First-principles data

crystal; system; theory; remark; core-level C 1s binding-energy shift (relative to C bonded to H and 2 C in gaseous Hhfac) [eV]
InGaZnO4 (amorphous, bare surface); C atom (bonded to H and 2 C) of intact adsorbed hexafluoroacetylacetone (enol), coverage 0.86 × 10¹⁴ cm⁻²; HSE06 ΔSCF on r2SCAN+rVV10 geometries; "not checked against measurements; one small patch, and a learned potential made the glass; at best metastable, as a reacted form is lower; a bond of the surface opens"; -1.20